Relaxed structures from a DFT study of interstitial Co in MgZnSe2 (P-4m2)

They can include metastable forms and reference structures, such as a clean host or a free molecule. Learned potentials proposed many of the starting structures, and made any amorphous part.

A periodic cell (CoMg12Se24Zn12, charge +4, net moment 1 μB), relaxed in HSE06:
49
Lattice="-4.0806 -8.1612 -5.8158 4.0806 -8.1612 5.8158 -8.1612 4.0806 5.8158" pbc="T T T"
Zn -6.197 -6.139 -2.861
Zn -2.011 -6.126 -2.791
Se -2.052 -12.241 -1.52
Se -6.083 -8.18 -1.536
Se -2.02 -8.181 -1.506
Se -6.039 -4.093 -1.542
Se -2.007 -4.07 -1.505
Mg -4.089 -12.215 -0.02
Mg -0.084 -12.126 0.017
Mg -8.118 -8.182 -0.022
Mg -4.061 -8.171 -0.01
Mg 0.002 -8.138 0.006
Mg -8.011 -4.199 0.013
Mg -4.032 -4.112 0.01
Mg -0.062 -0.135 0.001
Se 0.08 -14.296 1.488
Se -8.172 -2.036 1.488
Se -4.067 -2.047 1.52
Se -4.05 -10.196 1.557
Se 0.016 -10.145 1.573
Se -8.136 -6.189 1.571
Se -4.06 -6.153 1.577
Se 0.021 -6.115 1.571
Se 0.02 -2.108 1.575
Zn -6.11 -10.198 2.812
Zn -2.025 -10.184 2.907
Zn 2.043 -10.203 2.916
Zn -10.184 -6.123 2.907
Zn -2.015 -6.106 2.902
Zn -6.101 -6.01 2.867
Zn -2.044 -2.064 2.88
Zn -5.99 -2.038 2.984
Se 2.045 -8.156 4.294
Se -2.005 -8.144 4.305
Se -6.128 -4.065 4.32
Se -2.052 -4.078 4.312
Se -6.099 -0.004 4.314
Se -6.077 -12.196 4.376
Se -6.104 -8.211 4.384
Co -6.083 -10.208 5.838
Mg 0.023 -8.149 5.813
Mg -3.971 -8.02 5.843
Mg -4.079 -4.054 5.814
Mg -8.136 -0.024 5.805
Se 0.016 -6.09 7.35
Se -4.065 -6.042 7.408
Se -4.079 -2.031 7.362
Zn -2.014 -6.226 8.668
Zn -6.101 -2.034 8.722

A periodic cell (CoMg12Se24Zn12, charge -1), relaxed in HSE06:
49
Lattice="-4.0806 -8.1612 -5.8158 4.0806 -8.1612 5.8158 -8.1612 4.0806 5.8158" pbc="T T T"
Zn -6.105 -6.052 -2.892
Zn -2.035 -10.218 -2.687
Se -2.092 -4.192 -1.656
Se -6.099 -8.098 -1.499
Se -6.088 -4.003 -1.526
Se -2.025 -12.271 -1.424
Se -2.051 -8.154 -1.297
Mg -3.987 -3.999 -0.05
Mg -0.139 -4.03 -0.138
Mg -0.082 -16.202 -0.017
Mg -8.147 -8.131 -0.006
Mg -8.104 -3.949 0.005
Mg -4.083 -12.185 0.059
Mg 0.031 -12.187 0.082
Mg -4.117 -8.075 0.102
Mg 0.023 -8.067 0.081
Co -10.186 -5.452 0.938
Se -7.987 -6.06 1.415
Se -0.145 -1.996 1.367
Se -0.018 -14.223 1.545
Se 0.023 -10.126 1.549
Se -0.001 -5.984 1.525
Se -4.07 -1.988 1.539
Se -4.107 -10.15 1.585
Se -4.077 -6.002 1.569
Se -8.138 -1.959 1.559
Zn -10.206 -3.365 2.129
Zn -2.016 -10.131 2.917
Zn 2.021 -6.07 2.901
Zn -2.024 -6.046 2.925
Zn -6.113 -1.977 2.904
Zn -2.032 -1.949 2.933
Zn 2.027 -10.257 3.022
Zn -6.129 -10.173 2.991
Zn -6.086 -6.013 2.989
Se 2 -8.108 4.249
Se -6.134 -12.271 4.339
Se -6.123 -8.097 4.333
Se -2.043 -8.086 4.315
Se -2.021 -3.999 4.325
Se -6.125 0.052 4.326
Se -6.11 -3.986 4.357
Mg 0.013 -8.116 5.826
Mg -4.08 -8.115 5.858
Mg -4.057 -4.026 5.858
Se -4.108 -6.066 7.357
Se -0.004 -6.085 7.359
Se -4.067 -1.984 7.373
Zn -2.059 -6.1 8.71

A periodic cell (CoMg12Se24Zn12, charge -1, net moment 2 μB), relaxed in HSE06 with forces of up to 0.14 eV/Å left:
49
Lattice="-4.0806 -8.1612 -5.8158 4.0806 -8.1612 5.8158 -8.1612 4.0806 5.8158" pbc="T T T"
Zn -6.183 -6.033 -2.868
Zn -2.067 -9.962 -2.757
Se -2.12 -4.162 -1.648
Se -2.033 -12.111 -1.543
Se -6.083 -8.128 -1.531
Se -6.146 -4.01 -1.47
Se -2.042 -8.025 -1.297
Mg -0.162 -4.099 -0.134
Mg -4.048 -12.183 0.016
Mg -0.026 -12.154 0.036
Mg -8.088 -8.178 0.005
Mg -4.014 -4.015 -0.043
Mg -0.083 -16.175 0.099
Mg -4.117 -8.097 0.094
Mg 0.041 -8.112 0.086
Mg -8.101 -3.891 0.147
Co -10.173 -5.375 0.675
Se -0.169 -2.097 1.413
Se -7.957 -6.158 1.476
Se 0.039 -6.033 1.532
Se -4.077 -1.996 1.544
Se -0.117 -14.137 1.56
Se -4.103 -10.171 1.58
Se 0.004 -10.139 1.573
Se -4.047 -6.029 1.568
Se -8.078 -1.881 1.634
Zn -10.22 -3.276 2.024
Zn -2.032 -10.159 2.941
Zn -1.987 -6.066 2.91
Zn 2.05 -6.021 2.929
Zn -2.068 -2.02 2.943
Zn -6.125 -10.216 2.981
Zn 2.019 -10.223 3.047
Zn -6.025 -6.09 3.004
Zn -6.065 -1.955 2.963
Se -6.129 -12.349 4.295
Se -2.026 -8.099 4.307
Se 2.04 -8.073 4.282
Se -6.104 -4.028 4.343
Se -2.031 -4.046 4.344
Se -6.114 -8.162 4.356
Se -6.105 0.084 4.386
Mg -4.052 -8.127 5.847
Mg 0.027 -8.129 5.819
Mg -4.073 -4.065 5.86
Se -0.023 -6.085 7.322
Se -4.149 -6.092 7.351
Se -4.054 -2.028 7.376
Zn -2.083 -6.141 8.645

A periodic cell (CoMg12Se24Zn12, charge +4, net moment 5 μB), relaxed in DD-RSH-CAM with forces of up to 0.11 eV/Å left:
49
Lattice="-4.0806 -8.1612 -5.8158 4.0806 -8.1612 5.8158 -8.1612 4.0806 5.8158" pbc="T T T"
Zn -6.176 -6.138 -2.869
Zn -2.007 -6.122 -2.768
Se -2.061 -12.248 -1.508
Se -6.079 -8.179 -1.516
Se -2.028 -8.185 -1.495
Se -6.029 -4.096 -1.531
Se -2.007 -4.059 -1.489
Mg -0.1 -12.117 0.026
Mg -4.059 -8.165 0.005
Mg -0.001 -8.139 0.006
Mg -7.992 -4.214 0.025
Mg -4.032 -4.107 0.017
Mg -0.071 -0.143 0.015
Se 0.067 -14.294 1.474
Se -4.042 -10.202 1.531
Se 0.019 -6.114 1.548
Se -8.162 -2.033 1.472
Se -4.073 -2.047 1.512
Se 0.01 -10.14 1.557
Se -8.134 -6.195 1.56
Se -4.059 -6.137 1.554
Se 0.012 -2.113 1.559
Zn -6.098 -10.197 2.798
Zn -2.029 -10.186 2.915
Zn -10.185 -6.127 2.899
Zn -2.017 -6.108 2.896
Zn -6.094 -6.018 2.868
Zn -2.047 -2.063 2.886
Zn -6.003 -2.036 2.983
Se 2.035 -8.159 4.314
Se -1.996 -8.141 4.315
Se -6.14 -4.066 4.32
Se -2.052 -4.08 4.332
Se -6.098 0.002 4.314
Se -6.071 -12.22 4.385
Se -6.103 -8.186 4.389
Co -6.09 -10.204 5.832
Mg 0.018 -8.156 5.826
Mg -3.952 -8.007 5.847
Mg -4.096 -4.055 5.802
Mg -0.009 -4.067 5.808
Mg -8.125 -0.021 5.806
Mg -4.048 -0.023 5.792
Se 0.029 -6.106 7.336
Se -4.061 -6.037 7.395
Se -4.079 -2.038 7.352
Zn -2.004 -6.204 8.673
Zn -6.12 -6.118 8.718
Zn -6.108 -2.039 8.714

A periodic cell (CoMg12Se24Zn12, charge +3, net moment 4 μB), relaxed in DD-RSH-CAM:
49
Lattice="-4.0806 -8.1612 -5.8158 4.0806 -8.1612 5.8158 -8.1612 4.0806 5.8158" pbc="T T T"
Zn -6.236 -6.138 -2.832
Zn -2.006 -6.132 -2.781
Se -2.065 -12.242 -1.501
Se -6.09 -8.181 -1.528
Se -2.03 -8.183 -1.477
Se -6.041 -4.089 -1.534
Se -2.007 -4.072 -1.479
Mg -4.1 -12.213 -0.011
Mg -0.092 -12.123 0.011
Mg -8.103 -8.174 0.012
Mg -4.08 -8.167 0.003
Mg 0.003 -8.143 0.008
Mg -8.008 -4.188 0.021
Mg -4.039 -4.113 0.014
Mg -0.064 -0.135 -0.006
Se 0.05 -14.296 1.483
Se -4.05 -10.195 1.511
Se -4.052 -6.144 1.525
Se -8.149 -2.033 1.484
Se -4.064 -2.05 1.484
Se 0.01 -10.149 1.57
Se -8.134 -6.167 1.551
Se 0.013 -6.118 1.569
Se 0.021 -2.107 1.561
Zn -6.107 -10.195 2.798
Zn -6.085 -5.973 2.835
Zn -2.045 -10.185 2.918
Zn 2.05 -10.206 2.925
Zn -10.176 -6.125 2.919
Zn -2.031 -6.102 2.926
Zn -2.047 -2.061 2.888
Zn -5.943 -2.038 3.019
Se 2.034 -8.161 4.312
Se -2 -8.148 4.308
Se -6.118 -4.072 4.343
Se -2.051 -4.072 4.314
Se -6.079 0.005 4.334
Se -6.075 -12.22 4.367
Se -6.109 -8.181 4.374
Co -6.087 -10.2 5.829
Mg 0.018 -8.156 5.82
Mg -3.967 -8.03 5.842
Mg -4.064 -4.067 5.836
Mg -8.124 -0.028 5.804
Se 0.018 -6.098 7.305
Se -4.081 -2.036 7.33
Se -4.068 -6.064 7.382
Zn -2.007 -6.251 8.643
Zn -6.088 -2.035 8.728

A periodic cell (CoMg12Se24Zn12, charge +2, net moment 3 μB), relaxed in DD-RSH-CAM with forces of up to 0.14 eV/Å left:
49
Lattice="-4.0806 -8.1612 -5.8158 4.0806 -8.1612 5.8158 -8.1612 4.0806 5.8158" pbc="T T T"
Co -4.034 -8.166 -2.928
Zn -6.238 -5.99 -2.932
Se -2.027 -12.296 -1.513
Se -6.076 -8.165 -1.532
Se -2.011 -8.163 -1.516
Se -6.098 -4.057 -1.497
Se -2.018 -4.03 -1.494
Mg -8.144 -4.066 -0.013
Mg -4.064 -4.086 -0.004
Mg -4.051 -8.159 0.163
Se 0.028 -14.294 1.489
Se -4.055 -10.243 1.508
Se 0.001 -10.239 1.495
Se -8.081 -6.117 1.47
Se -4.059 -6.084 1.523
Se 0.008 -6.086 1.487
Se -8.103 -2.026 1.473
Se -4.094 -2.033 1.463
Se 0.03 -2.035 1.485
Zn -6.099 -10.207 2.886
Zn -2.028 -10.193 2.906
Zn -10.034 -6.259 2.89
Zn -6.08 -6.126 2.934
Zn -2.017 -6.134 2.904
Zn -2.151 -2.179 2.881
Zn -6.096 -2.045 2.909
Zn -10.042 -1.899 2.897
Se 2.018 -8.163 4.248
Se -6.061 -12.249 4.267
Se -6.082 -8.182 4.289
Se -2.021 -8.163 4.28
Se -6.133 -4.077 4.299
Se -2.038 -4.112 4.315
Se -6.05 0.018 4.272
Mg -8.12 -8.102 5.727
Mg -8.093 -0.064 5.717
Mg 0.006 -8.166 5.771
Mg -4.043 -8.144 5.786
Mg -4.092 -4.1 5.8
Mg 0.004 -4.079 5.792
Mg -8.063 -4.085 5.899
Mg -4.103 -0.02 5.856
Se -4.067 -6.127 7.298
Se -0.009 -6.13 7.266
Se -4.045 -2.06 7.296
Zn -6.097 -6.114 8.671
Zn -2.035 -6.111 8.677
Zn -6.09 -2.059 8.663
Mg -4.067 -4.083 11.425

A periodic cell (CoMg12Se24Zn12, net moment 1 μB), relaxed in DD-RSH-CAM with forces of up to 0.22 eV/Å left:
49
Lattice="-4.0806 -8.1612 -5.8158 4.0806 -8.1612 5.8158 -8.1612 4.0806 5.8158" pbc="T T T"
Co -3.629 -7.991 -3.108
Zn -6.314 -6.024 -2.919
Se -2.06 -12.249 -1.571
Se -6.019 -8.157 -1.576
Se -2.007 -4.224 -1.598
Se -6.192 -4.08 -1.445
Se -1.993 -8.321 -1.266
Mg -4.05 -4.14 -0.086
Mg -8.065 -8.134 -0.011
Mg -4.085 -8.209 0.123
Mg -8.254 -4.02 0.095
Se -0.309 -14.195 1.394
Se -3.989 -2.088 1.436
Se -7.898 -1.927 1.436
Se -4.106 -10.271 1.548
Se -0.005 -10.25 1.539
Se -8.102 -6.111 1.513
Se -4.069 -6.109 1.512
Se 0.028 -6.086 1.478
Se 0.017 -2.042 1.452
Zn -9.993 -2.158 2.665
Zn 2.029 -10.293 2.922
Zn -6.134 -10.221 2.933
Zn -2.055 -10.241 2.924
Zn -10.136 -6.106 2.889
Zn -6.081 -6.101 2.934
Zn -2.005 -6.104 2.871
Zn -2.012 -2.101 2.87
Zn -5.953 -2.016 2.913
Se 2.023 -8.203 4.245
Se -2 -8.147 4.24
Se -6.14 -12.254 4.311
Se -6.102 -8.161 4.313
Se -6.087 -4.055 4.315
Se -2.027 -4.088 4.306
Se -6.031 0.018 4.315
Mg -8.189 -8.103 5.737
Mg -8.133 -0.025 5.723
Mg 0.011 -8.184 5.782
Mg -4.016 -8.085 5.751
Mg -4.055 -4.062 5.825
Mg 0.022 -4.097 5.796
Mg -8.054 -4.107 5.91
Se -4.12 -6.103 7.313
Se -0.123 -6.147 7.278
Se -4.053 -2.012 7.305
Zn -2.105 -6.122 8.712
Zn -6.102 -2.055 8.699
Mg -4.115 -4.028 11.573

A periodic cell (CoMg12Se24Zn12, charge -1, net moment 2 μB), relaxed in DD-RSH-CAM with forces of up to 0.13 eV/Å left:
49
Lattice="-4.0806 -8.1612 -5.8158 4.0806 -8.1612 5.8158 -8.1612 4.0806 5.8158" pbc="T T T"
Zn -6.173 -6.039 -2.863
Zn -2.096 -9.987 -2.782
Se -2.096 -4.186 -1.645
Se -2.042 -12.126 -1.522
Se -6.086 -8.131 -1.51
Se -6.125 -4.011 -1.456
Se -2.053 -8.052 -1.281
Mg -0.157 -4.098 -0.12
Mg -4.052 -12.195 0.026
Mg -0.034 -12.146 0.038
Mg -8.09 -8.183 0.009
Mg -3.988 -4.028 -0.048
Mg -0.082 -16.183 0.09
Mg -4.117 -8.101 0.103
Mg 0.027 -8.098 0.077
Mg -8.073 -3.887 0.132
Co -10.158 -5.349 0.638
Se -0.171 -2.113 1.439
Se -0.129 -14.135 1.535
Se -7.967 -6.18 1.492
Se 0.032 -6.035 1.526
Se -4.072 -2.007 1.523
Se -4.1 -10.175 1.566
Se 0.01 -10.128 1.557
Se -4.056 -6.029 1.557
Se -8.048 -1.874 1.605
Zn -10.211 -3.226 2.066
Zn -2.027 -10.158 2.936
Zn -1.999 -6.06 2.913
Zn 2.036 -6.037 2.942
Zn -6.131 -10.176 2.961
Zn 2.022 -10.24 3.032
Zn -6.028 -6.084 3.014
Zn -6.057 -1.95 2.967
Zn -2.086 -2.023 2.955
Se -6.12 -12.305 4.252
Se -2.032 -8.096 4.312
Se 2.036 -8.099 4.302
Se -6.119 -8.152 4.374
Se -6.109 -4.016 4.358
Se -2.038 -4.046 4.369
Se -6.103 0.09 4.4
Mg -4.052 -8.113 5.847
Mg 0.014 -8.14 5.816
Mg -4.078 -4.057 5.865
Se -4.141 -6.086 7.336
Se -0.015 -6.102 7.31
Se -4.073 -2.023 7.364
Zn -2.073 -6.143 8.644

A periodic cell (CoMg12Se24Zn12, charge -2, net moment 1 μB), relaxed in DD-RSH-CAM with forces of up to 0.14 eV/Å left:
49
Lattice="-4.0806 -8.1612 -5.8158 4.0806 -8.1612 5.8158 -8.1612 4.0806 5.8158" pbc="T T T"
Zn -6.196 -6.014 -2.853
Zn -2.032 -10.039 -2.556
Se -2.174 -4.232 -1.716
Se -6.058 -8.159 -1.569
Se -6.183 -3.973 -1.464
Se -2.022 -12.239 -1.358
Se -2.039 -7.91 -1.167
Mg -0.219 -4.145 -0.204
Mg -8.075 -8.187 -0.062
Mg -4.032 -4.029 -0.069
Mg 0.024 -16.18 0.069
Mg -4.076 -12.21 0.084
Mg 0.02 -12.192 0.117
Mg 0.048 -8.059 0.13
Mg -4.148 -8.033 0.112
Mg -8.215 -3.902 0.103
Co -10.179 -5.454 0.889
Se -0.317 -2.11 1.194
Se -7.76 -6.144 1.264
Se -4.095 -10.135 1.545
Se -4.098 -2.019 1.512
Se -0.13 -14.179 1.584
Se 0.026 -10.12 1.556
Se -4.02 -5.987 1.596
Se 0.074 -5.982 1.551
Se -8.08 -1.871 1.577
Zn -10.225 -3.298 2.143
Zn -6.126 -10.181 2.944
Zn -2.022 -10.147 2.92
Zn -1.958 -6.041 2.922
Zn -6.092 -1.954 2.928
Zn -2.035 -2.03 2.866
Zn -6.056 -6.062 2.981
Zn 2.067 -6.03 2.97
Zn 2.024 -10.24 3.058
Se -6.134 -12.294 4.222
Se -1.999 -8.088 4.312
Se 2.078 -8.093 4.295
Se -6.123 -8.139 4.364
Se -6.127 -4.006 4.359
Se -2.017 -4.018 4.367
Se -6.129 0.062 4.381
Mg 0.061 -8.15 5.812
Mg -4.041 -8.112 5.824
Mg -4.078 -4.037 5.845
Se -4.162 -6.075 7.313
Se -0.05 -6.127 7.332
Se -4.072 -1.998 7.344
Zn -2.111 -6.153 8.659

A periodic cell (CoMg12Se24Zn12, charge -3), relaxed in DD-RSH-CAM with forces of up to 0.13 eV/Å left:
49
Lattice="-4.0806 -8.1612 -5.8158 4.0806 -8.1612 5.8158 -8.1612 4.0806 5.8158" pbc="T T T"
Zn -6.335 -6.26 -2.862
Se -1.992 -7.983 -1.642
Se -6.13 -4.134 -1.576
Se -1.944 -12.213 -1.462
Se -1.986 -4.029 -1.503
Se -6.123 -8.224 -1.373
Mg -8.29 -3.731 -0.198
Mg -3.938 -8.117 -0.061
Mg -4.074 -4.03 -0.075
Mg -3.993 -12.283 0.031
Mg -0.4 -0.382 0.01
Mg -8.066 -8.186 0.296
Se -0.5 -14.581 1.304
Se -4.071 -10.182 1.445
Se -0.061 -10.24 1.428
Se -4.024 -6.044 1.437
Se -8.169 -5.884 1.351
Se 0.011 -6.197 1.539
Se -3.833 -2.027 1.505
Se -7.58 -2.093 1.64
Se 0.075 -2.226 1.658
Zn -10.004 -1.33 2.199
Zn -6.156 -5.79 2.735
Zn -2.054 -10.211 2.869
Zn -2.045 -6.181 2.942
Zn -10.044 -6.029 2.975
Zn -1.912 -2.109 3.048
Zn -5.733 -2.047 3.103
Zn -5.48 -10.123 3.535
Se -6.263 -7.752 4.06
Se 1.794 -8.204 4.199
Se -2.207 -8.214 4.328
Se -6.478 -12.623 4.446
Se -2.017 -4.166 4.41
Se -5.967 -4.049 4.464
Se -5.979 -0.063 4.506
Mg -4.479 -8.573 5.732
Mg -8.182 -4.1 5.725
Co -6.454 -10.503 5.83
Mg -0.159 -8.16 5.826
Mg -8.127 -0.092 5.845
Mg -7.936 -8.319 5.896
Mg -3.992 -4.126 6.047
Se -4.177 -6.36 7.225
Se -0.222 -6.148 7.384
Se -3.902 -2.098 7.546
Zn -6.183 -6.139 8.623
Zn -6.028 -2.003 8.741
Zn -2.292 -6.362 8.762

A periodic cell (CoMg12Se24Zn12, charge -3, net moment 2 μB), relaxed in DD-RSH-CAM:
49
Lattice="-4.0806 -8.1612 -5.8158 4.0806 -8.1612 5.8158 -8.1612 4.0806 5.8158" pbc="T T T"
Zn -6.377 -6.258 -2.859
Se -2.006 -7.976 -1.655
Se -6.095 -4.149 -1.565
Se -1.99 -12.208 -1.504
Se -1.995 -4.018 -1.478
Se -6.141 -8.222 -1.382
Mg -8.233 -3.755 -0.181
Mg -3.948 -8.116 -0.088
Mg -4.067 -4.069 -0.037
Mg -0.339 -0.283 0.006
Mg -8.096 -8.216 0.272
Se -0.549 -14.501 1.311
Se -4.008 -10.2 1.381
Se -8.182 -5.925 1.356
Se -0.06 -10.178 1.463
Se -0.002 -6.169 1.527
Se -4.055 -6.093 1.472
Se -3.855 -2.048 1.518
Se 0.055 -2.169 1.638
Se -7.607 -2.125 1.676
Zn -10.01 -1.233 2.171
Zn 1.98 -10.215 2.836
Zn -6.199 -5.918 2.768
Zn -2.055 -10.219 2.903
Zn -2.044 -6.173 2.934
Zn -10.077 -6.018 2.966
Zn -1.926 -2.1 3.037
Zn -5.748 -2.121 3.118
Zn -5.181 -10.189 3.564
Se -6.299 -7.899 4.109
Se 1.824 -8.189 4.21
Se -2.158 -8.198 4.333
Se -6.423 -12.61 4.44
Se -2.037 -4.162 4.393
Se -5.993 -4.136 4.46
Se -5.998 -0.105 4.487
Co -6.422 -10.303 5.723
Mg -8.208 -4.07 5.717
Mg -4.362 -8.542 5.75
Mg -0.115 -8.165 5.848
Mg 0.065 -4.162 5.826
Mg -8.126 -0.05 5.848
Mg -8.07 -8.223 5.925
Mg -4.013 -4.143 6.029
Se -4.183 -6.364 7.242
Se -0.26 -6.152 7.393
Se -3.928 -2.12 7.504
Zn -6.032 -2.011 8.706
Zn -2.313 -6.371 8.785

A periodic cell (CoMg12Se24Zn12, charge -1), relaxed in DD-RSH-CAM:
49
Lattice="-4.0806 -8.1612 -5.8158 4.0806 -8.1612 5.8158 -8.1612 4.0806 5.8158" pbc="T T T"
Zn -6.135 -6.042 -2.891
Zn -2.051 -9.924 -2.716
Se -2.134 -4.195 -1.674
Se -2.022 -12.095 -1.514
Se -6.066 -8.132 -1.537
Se -6.128 -4.021 -1.477
Se -2.034 -7.987 -1.215
Mg -0.194 -4.128 -0.153
Mg -0.083 -16.238 0.037
Mg -4.044 -12.165 0.02
Mg -0.008 -12.166 0.038
Mg -8.076 -8.191 -0.023
Mg -4.005 -4.004 -0.05
Mg -4.13 -8.069 0.115
Mg 0.055 -8.104 0.125
Mg -8.115 -3.969 0.092
Co -10.184 -5.492 0.723
Se -7.926 -6.182 1.446
Se -0.207 -2.127 1.369
Se -0.085 -14.195 1.493
Se 0.04 -6.02 1.54
Se -4.111 -1.984 1.525
Se -4.101 -10.152 1.566
Se 0.007 -10.154 1.562
Se -4.04 -5.998 1.567
Se -8.113 -1.95 1.586
Zn -10.23 -3.319 2.102
Zn -2.033 -10.152 2.943
Zn -1.989 -6.059 2.929
Zn 2.057 -5.998 2.937
Zn -2.088 -2.018 2.919
Zn -6.123 -10.166 2.974
Zn 2.022 -10.236 3.035
Zn -6.022 -6.049 3.005
Zn -6.11 -1.949 2.955
Se -6.131 -12.279 4.313
Se -2.039 -8.099 4.332
Se 2.016 -8.076 4.277
Se -6.106 -8.122 4.367
Se -6.108 -4 4.373
Se -2.027 -4.029 4.361
Se -6.119 0.105 4.4
Mg 0.018 -8.114 5.822
Mg -4.062 -8.139 5.87
Mg -4.065 -4.06 5.866
Se -4.124 -6.089 7.348
Se -0.01 -6.067 7.314
Se -4.056 -2.016 7.36
Zn -2.061 -6.101 8.673

A periodic cell (CoMg12Se24Zn12, charge +4, net moment 3 μB), relaxed in DD-RSH-CAM:
49
Lattice="-4.0806 -8.1612 -5.8158 4.0806 -8.1612 5.8158 -8.1612 4.0806 5.8158" pbc="T T T"
Zn -6.178 -6.143 -2.873
Zn -2.008 -6.123 -2.765
Se -2.063 -12.251 -1.502
Se -6.088 -8.187 -1.511
Se -2.027 -8.191 -1.483
Se -6.046 -4.09 -1.53
Se -2.007 -4.052 -1.479
Mg -0.087 -12.116 0.022
Mg -4.068 -8.175 0
Mg -7.998 -4.21 0.045
Mg -4.044 -4.097 0.008
Mg -0.064 -0.138 0.017
Se 0.063 -14.289 1.484
Se -4.047 -10.202 1.527
Se -4.068 -6.139 1.534
Se 0.021 -6.119 1.531
Se -8.155 -2.033 1.488
Se -4.08 -2.044 1.509
Se 0.014 -10.142 1.561
Se -8.128 -6.2 1.562
Se 0.01 -2.108 1.561
Zn -6.105 -10.199 2.801
Zn -2.032 -10.186 2.902
Zn -10.181 -6.126 2.884
Zn -2.023 -6.105 2.856
Zn -6.094 -6.034 2.879
Zn -2.056 -2.058 2.869
Zn -6.01 -2.034 3.003
Se 2.034 -8.153 4.317
Se -2.008 -8.127 4.307
Se -6.121 -4.08 4.318
Se -2.054 -4.091 4.325
Se -6.09 0.01 4.32
Se -6.069 -12.209 4.397
Se -6.096 -8.192 4.394
Co -6.082 -10.199 5.841
Mg 0.007 -8.148 5.82
Mg -8.141 -4.065 5.815
Mg -4.095 -4.054 5.816
Mg -0.017 -4.069 5.808
Mg -8.113 -0.017 5.809
Mg -4.052 -0.027 5.809
Mg -3.955 -8.017 5.867
Se 0.024 -6.102 7.34
Se -4.076 -2.042 7.345
Se -4.046 -6.036 7.391
Zn -2.003 -6.205 8.689
Zn -6.102 -6.118 8.701
Zn -6.105 -2.036 8.687

A periodic cell (CoMg12Se24Zn12, charge +1, net moment 2 μB), relaxed in HSE06:
49
Lattice="-4.0806 -8.1612 -5.8158 4.0806 -8.1612 5.8158 -8.1612 4.0806 5.8158" pbc="T T T"
Co -3.912 -8.167 -2.9
Zn -6.165 -6.066 -2.935
Se -6.084 -8.164 -1.558
Se -2.03 -12.265 -1.536
Se -1.969 -8.165 -1.493
Se -6.108 -4.076 -1.529
Se -2.029 -4.061 -1.532
Mg -8.157 -4.076 -0.024
Mg -4.072 -4.086 -0.015
Mg -4.065 -8.164 0.072
Se 0.009 -14.274 1.486
Se -4.063 -10.222 1.516
Se 0.012 -10.23 1.515
Se -8.115 -6.12 1.491
Se -4.059 -6.105 1.517
Se 0.018 -6.095 1.511
Se 0.015 -2.057 1.481
Se -8.128 -2.038 1.496
Se -4.075 -2.038 1.488
Zn -6.106 -10.208 2.89
Zn -2.029 -10.201 2.9
Zn -10.113 -6.209 2.874
Zn -6.088 -6.125 2.906
Zn -2.021 -6.127 2.897
Zn -2.077 -2.1 2.878
Zn -10.118 -1.958 2.88
Zn -6.095 -2.043 2.894
Se -6.102 -12.246 4.268
Se -6.093 -8.171 4.27
Se -2.026 -8.163 4.268
Se 2.033 -8.161 4.254
Se -6.103 -4.08 4.273
Se -2.021 -4.09 4.28
Se -6.077 0.005 4.264
Mg -8.124 -0.039 5.745
Mg -4.057 -8.154 5.792
Mg 0.007 -8.162 5.784
Mg -8.132 -8.128 5.753
Mg -4.063 -4.088 5.796
Mg 0.01 -4.079 5.8
Mg -4.07 -0.01 5.813
Mg -8.056 -4.084 5.878
Se -4.065 -6.124 7.316
Se 0.001 -6.127 7.303
Se -4.053 -2.046 7.311
Zn -6.095 -6.116 8.691
Zn -2.031 -6.117 8.695
Zn -6.089 -2.048 8.688
Mg -4.082 -4.083 11.536

A periodic cell (CoMg12Se24Zn12, net moment 1 μB), relaxed in HSE06:
49
Lattice="-4.0806 -8.1612 -5.8158 4.0806 -8.1612 5.8158 -8.1612 4.0806 5.8158" pbc="T T T"
Co -3.425 -7.789 -3.075
Zn -6.246 -6.104 -2.945
Se -2.044 -12.288 -1.552
Se -6.105 -8.172 -1.557
Se -6.133 -4.095 -1.534
Se -1.983 -4.091 -1.538
Se -2.006 -8.389 -1.313
Mg -4.058 -4.122 -0.063
Mg -8.13 -8.165 0.005
Mg -8.162 -4.073 0.009
Mg -4.113 -8.205 0.053
Se -0.241 -14.273 1.378
Se -4.112 -10.249 1.541
Se 0.002 -10.226 1.511
Se -8.132 -6.123 1.512
Se -4.078 -6.123 1.502
Se 0.017 -6.089 1.498
Se -4.033 -2.072 1.463
Se -7.985 -1.992 1.45
Se 0 -1.992 1.54
Zn -9.976 -1.995 2.849
Zn -6.133 -10.228 2.925
Zn -2.047 -10.221 2.883
Zn -10.156 -6.165 2.904
Zn -6.1 -6.12 2.902
Zn -2.029 -6.123 2.868
Zn -2.059 -2.073 2.9
Zn -6.02 -2.022 2.9
Se -2.011 -8.162 4.233
Se 2.015 -8.201 4.242
Se -6.12 -12.262 4.303
Se -6.096 -8.166 4.283
Se -6.08 -4.07 4.275
Se -2.028 -4.098 4.278
Se -6.082 0.008 4.296
Mg 0.004 -8.175 5.785
Mg -8.155 -8.133 5.755
Mg -4.03 -8.124 5.764
Mg -4.052 -4.082 5.809
Mg 0.013 -4.092 5.796
Mg -8.122 0.038 5.805
Mg -8.059 -4.075 5.856
Se -4.099 -6.121 7.316
Se -0.093 -6.14 7.298
Se -4.071 -2.048 7.329
Zn -6.132 -6.156 8.702
Zn -2.084 -6.119 8.715
Zn -6.115 -2.072 8.71
Mg -4.113 -4.08 11.564
